First-principles data

Within HSE06@PBE, InGaAlN3 (Cc) (+2.4% biaxial strain in the (100) plane, other dimensions held) is found to have a calculated E_gap of 2.5 eV.